Calculated properties

ordered CdSe₀.₅Te₀.₅ (space group R3m), (0001) plane strained biaxially by +1.5% | vdW-DF2 (remark: without LO-TO splitting) | highest optical phonon frequency at Γ 153 cm⁻¹
ordered Sr₀.₅Ca₀.₅SnO₃ (space group Imm2) | PBEsol (remark: doubtful) | hole effective mass (harmonic mean over directions) 1.853 mₑ
Mo₃InTe₃ (space group P6₃/m), (0001) plane strained biaxially by +1.5% | r2SCAN | strain perpendicular to the (0001) plane -0.305 %
TaNbCN (space group P4/mmm), -2.4% biaxial strain in the (100) plane | r2SCAN | lattice constant c 4.351 Å | theoretical density 11.71 g/cc | ⟨d_NN⟩ 2.175 Å | distance from nitrogen to the closest atom in its first coordination shell 2.175 Å | longest N bond length in the first coordination shell 2.212 Å | strain perpendicular to the (100) plane 2.048 %